First-principles data

* monoclinic CuH2K (C2/m), (110) slab, 4.2 Å film: HISS (remark: doubtful: it includes the strain energy of another functional's geometry) surface energy per unit area 0.34 J/m²
* trigonal Ge6PbSi5 (P3m1), neutral V_Ge center (site 2 of 6), 36-atom cell, from the pure elements: r2SCAN+rVV10 (remark: doubtful: it includes the strain energy of another functional's geometry) ΔE_f -0.26 eV
* InAl5As5Sb (Pm), neutral Sb interstitial, 24-atom cell: r2SCAN greatest distance moved by any host atom 1.435 Å
* RhCo2Ni2Al5 (P4/mmm): r2SCAN average volume per atom 11.9 Å3/atom
* rhombohedral Cu3Pt5 (R-3m): SevenNet-0 (machine-learned potential) compression modulus 204 GPa
* monoclinic Al3GaMg4S10 (Cm): r2SCAN+D3(BJ) formation energy per atom -1.45 eV per atom
* monoclinic MgPb7Se8 (C2/m): r2SCAN formation energy per atom -0.76 eV per atom
* hexagonal Co11Ir (P-6m2), Rh_Co center (site 3 of 6), 9.09% Rh: PBEsol cell length a 2.538 Å, unit cell dimension c 24.05 Å, ⟨d⟩ from the doped site to its 12 NNs 2.557 Å, change in average atomic volume 3.048 %
* CaYAuAg (F-43m), (110) surface, 10.1 Å film: vdW-DF-C09 (remark: doubtful: it includes the strain energy of another functional's geometry) surface energy per unit area 1.20 J/m²
* orthorhombic NbRu2Ta3 (Amm2): r2SCAN compression modulus 244 GPa
* triclinic BiInSb6Te12 (P1), Cd_Sb center (site 4 of 6), 1 in 12: r2SCAN+rVV10+SOC (remark: doubtful: it includes the strain energy of another functional's geometry) energy of substitution -0.34 eV
* monoclinic GeSi5 (P21/m): LDA (remark: doubtful: it includes the strain energy of another functional's geometry) formation energy per atom 0.01 eV per atom
* cubic perovskite F3FeK, O_F center, 8.33% O: MS-PBEl average DOS within approximately ±0.4 eV of the Fermi level 0.220 states/eV per atom, spin polarization near E_F -97.66 %, net spin magnetisation per cell 17 μB, maximum site-projected spin moment 3.874 μB
* orthorhombic NbPd4Ta (Cmmm): HISS average DOS within approximately ±0.4 eV of the Fermi level 0.327 states/eV per atom, TaPd2–NbPd2 mixing energy (I4/mmm endmembers as reference) -1.099 meV atom⁻¹
* tetragonal Ga4LaTi2 (I4/mmm), (100) slab, 6.8 Å film: PET-MAD-S 1.6 (machine-learned potential) surface energy per unit area 1.37 J/m²
* orthorhombic Ag2MgSe4Te (Imma), In_Mg center, 1 in 4: PBEsol energy of substitution 1.01 eV
* Al3PAsSb (P3m1), Se substituting for As (site 1 of 2), 1 in 8: TM (remark: doubtful: it includes the strain energy of another functional's geometry) energy of substitution 0.27 eV
* trigonal Co5Fe3Pd2 (P3m1), Al_Fe center (site 3 of 3), 11.1% Al: SOGGA (remark: doubtful: the cells may differ in a second way, such as a distortion that only some of them made, so their differences needn't come from the stated change) average DOS within approximately ±0.4 eV of the Fermi level 1.128 states/eV per atom, spin polarization near E_F -60.25 %, net spin magnetisation per cell 47.39 μB, maximum site-projected spin moment 2.706 μB
* orthorhombic Ag5AuZn6 (Cmmm): HSEsol average DOS within approximately ±0.4 eV of the Fermi level 0.211 states/eV per atom
* tetragonal LaO4V (I41/a), (001) slab, 14.8 Å film: SCAN+rVV10 (remark: doubtful: it includes the strain energy of another functional's geometry) surface energy per unit area 0.88 J/m²
* tetragonal CuIn2Pd9 (P4/mmm), neutral V_Pd center (site 4 of 4), 24-atom cell, from the pure elements: PET-OMat-S (machine-learned potential) ΔE_f 1.07 eV
* cubic Cu4ZnZr (F-43m), neutral V_Zn center, 24-atom cell, from the pure elements: LDA (remark: doubtful: it includes the strain energy of another functional's geometry) ΔE_f 2.10 eV
* monoclinic Ca5MnP4 (Cm), (010) slab, 6.1 Å film: r2SCAN+rVV10 (remark: not the ground state) total magnetic moment per atom 0.50 Bohr magnetons per atom
* monoclinic BiS3Sc (P21/m), (100) slab, 18.3 Å film: r2SCAN E_vac − E_VBM 6.79 eV
* ReB2-type B2W (P63/mmc), (10-10) slab, 7.6 Å film: LDA (remark: doubtful: it includes the strain energy of another functional's geometry) surface energy per unit area 3.54 J/m²
* thenardite-type Cd2O4Si, (001) slab, 11.8 Å film: r2SCAN conduction band minimum below the vacuum level 5.14 eV
* CaGa2Pt, (010)-cut slab, about 10 Å thick, with Ba for the outermost Ca: HISS theoretical E_g 0.00 eV
* WP2 (Cmc21), Na substituting for W, 1 in 12: r2SCAN cell length a 3.193 Å, lattice constant b 11.27 Å, unit cell dimension c 5.011 Å, ⟨d⟩ from the doped site to its 7 NNs 2.615 Å, change in average atomic volume 1.571 %
* orthorhombic GaNbO4 (Pnc2): WC effective mass of electrons 1.28 m_0
* tetragonal C2CoLa (P41), Rh_Co center, 25% Rh: optB86b-vdW theoretical E_LUMO − E_HOMO 0.000 eV
* monoclinic LuNbO4 (P2/c): MACE-MPA-0 (machine-learned potential) formation energy per atom -3.30 eV per atom
* trigonal IrPd2Te6 (P-31m): r2SCAN cell length a 6.994 Å, unit cell dimension c 5.328 Å